Simulation summary

PBEsol run on Mg3CdZn4S8 in P3m1 finished: hole mass (harmonic mean over directions) = 0.597 m_e, shear modulus (Hill average) = 23.81 GPa, Young's modulus (Hill average) = 63.83 GPa, elastic constant C11 = 100.6 GPa, elastic constant C12 = 52.68 GPa
PBEsol run on Hf2SnGeO8 in Cmmm finished: transverse speed of sound in a polycrystal = 3.626 km/s, elastic Debye temperature = 532.1 K
HSE03 run on Cd3Zn5O8 in P3m1 finished: calculated smallest direct gap = 1.104 eV
PET-OMAD-S (machine-learned potential) run on zinc-blende AlP in F-43m, +3% biaxial strain parallel to (111) finished: volume = 21 Å³ per atom
PBEsol run on InGa4AlNAs5 in Cm finished: volume = 21 Å³ per atom
PET-OMat-S (machine-learned potential) run on MgAg2SiS4 in P-42m finished: lowest optical phonon at the zone centre (negative if imaginary) = 37.53 cm⁻¹
MACE-MPA-0 (machine-learned potential) run on BaRhGa3 in I4mm (remark: without LO-TO splitting) finished: highest zone-center phonon = 165 cm⁻¹
LDA (VWN) run on W3NbC4 in P-6m2 finished: density of states within about 0.2 eV of the Fermi level = 0.318 states/eV per atom
r²SCAN run on Si4C3Ge in Pmm2, +2% biaxial strain in the (001) plane (remark: doubtful) finished: energy relative to the unstrained cell = 8.873 meV/atom
r²SCAN run on HfTi2B6 in P6/mmm finished: phonon-limited resistivity at 300 K = 6 μΩ cm
PBEsol+DMFT run on hexagonal MoTe2, uniaxially strained by +0.75% along [1-100] finished: calculated band gap = 0.7 eV; vs lab value: unstrained MoTe2 (2H, P63/mmc): band gap = 1.0 eV (indirect, bulk)
r²SCAN run on GeO2 in Ima2, -1% uniaxial strain along [100] (remark: doubtful: two programs disagree under PBEsol) finished: lattice constant a = 10.79 Å, mean distance to the nearest neighbour = 1.735 Å, shortest distance from Ge to its first shell of neighbours = 1.726 Å, longest distance from Ge to its first shell of neighbours = 1.751 Å
r²SCAN+D3(BJ) run on In4TeSeS2 in R3m finished: volume = 29 Å³ per atom
rMS-RPBEl run on Cu3Au3Ga2 in Fmmm (remark: doubtful: it includes the strain energy of another functional's geometry) finished: formation energy = -0.1 eV per atom
PBEsol run on Hf2Ta3N4 in P-3m1 finished: volume = 12 Å³ per atom
PBEsol run on L12 FePt3, uniaxially strained by -1.5% along [110] (remark: not the ground state) finished: density of states within about 0.2 eV of the Fermi level = 1.167 states/eV per atom, mean Fermi velocity = 3.075 10⁵ m/s, spin polarisation near the Fermi level = -41.63 %, largest spin moment on one atom = 3.257 μB, energy relative to the unstrained cell = 3.100 meV/atom, uniaxial stress, positive in tension = -4.752 GPa; vs lab value: unstrained FePt3 (Cu3Au type, Pm-3m): ordered moment = 3.3 μB (for Fe, atomically ordered, neutron diffraction)
PBEsol run on K2BrCl in P-6m2 finished: volume = 41 Å³ per atom
r²SCAN run on Cs2NiF5 in P4/mmm finished: volume = 21 Å³ per atom
MEAM (force field) run on CrMn2Ni in Fm-3m, +2.4% biaxial strain parallel to (001) (remark: without LO-TO splitting) finished: highest zone-center phonon = 262 cm⁻¹
MACE-MPA-0 (machine-learned potential) run on AuCu6Ge in P-6m2 finished: shear modulus (Hill average) = 37.25 GPa, Young's modulus (Hill average) = 102.2 GPa, elastic constant C11 = 188.8 GPa, elastic constant C12 = 115.1 GPa, elastic constant C13 = 96.28 GPa, elastic constant C33 = 197.3 GPa
rVV10 run on Li2ZrCl6 in R-3 finished: elastic constant C13 = 7.44 GPa, elastic constant C33 = 28.31 GPa, elastic constant C44 = 6.01 GPa, Poisson's ratio (Hill average) = 0.271
PBEsol run on Mg2TaPt3 in P4/mmm finished: formation energy = -0.8 eV per atom
PBEsol run on Be2PdO4 in Cmmm finished: formation energy = -1.4 eV per atom
HSE06 run on Ag2Ga2S3Te in C2, -3% biaxial strain parallel to (001) (remark: without LO-TO splitting) finished: highest zone-center phonon = 364 cm⁻¹
PBEsol run on Cd2Sn3O8 in C2/m (remark: doubtful) finished: static dielectric constant = 11
HSE06 run on Ti4TaAg3 in P4/mmm finished: volume = 17 Å³ per atom
HSE06 run on Fe3Se in Cmcm (remark: doubtful: the run may have ended in a false, metastable or unconverged electronic or spin state; without LO-TO splitting) finished: highest zone-center phonon = 281 cm⁻¹
PBEsol run on TaAu in P4/nmm finished: volume = 17 Å³ per atom
PET-MAD-S 1.6 (machine-learned potential) run on Na3H2F in I4/mmm finished: volume = 13 Å³ per atom
EV93 run on InSbGeS4 in R3m finished: electron effective mass = 0.47 electron masses
PBEsol run on Cu2PdZn4 in I4/mmm, using the Ir2PdZn4 cell parameters finished: density of states within about 0.2 eV of the Fermi level = 0.373 states/eV per atom
LDA run on CdRhPdZn in F-43m finished: formation energy = -0.3 eV per atom